{"formula": "monoclinic La4Ni2Ga5", "sg": "P2/m", "xc": "r2SCAN", "colour CIELAB (L*)": 80, "colour CIELAB (a*)": -2, "colour CIELAB (b*)": 2, "colour CIELAB (C*)": 3}
{"formula": "rhombohedral La8Ir4Au", "sg": "R-3m", "xc": "r2SCAN", "interband ε2 (3 eV)": 10, "interband ε2 (5 eV)": 7.1}